{"formula": "BaHf(BO3)2", "sg": "R-3c", "xc": "HSE06, on the structure from r²SCAN, of the electrons alone, at long wavelengths", "optical birefringence from the HSE06 hybrid functional": 0.124, "refractive index from the HSE06 hybrid functional": 1.751}
{"formula": "Ga₄CaBaO₈", "sg": "P-31m, #162", "xc": "HSE06, on the structure from r²SCAN, of the electrons alone, at long wavelengths", "optical birefringence from the HSE06 hybrid functional": 0.060, "refractive index from the HSE06 hybrid functional": 1.792}
{"formula": "β-SnSe", "xc": "HSE06, on the structure from r²SCAN+rVV10, of the electrons alone, at long wavelengths", "optical birefringence from the HSE06 hybrid functional": 1.323, "refractive index from the HSE06 hybrid functional": 4.508, "measured": "SnSe (Pnma): refractive index 3.8 (at 589 nm)"}
{"formula": "BaBS₃", "sg": "P1, #1", "xc": "HSE06, on the structure from r²SCAN+rVV10, of the electrons alone, at long wavelengths", "optical birefringence from the HSE06 hybrid functional": 0.328, "refractive index from the HSE06 hybrid functional": 2.062}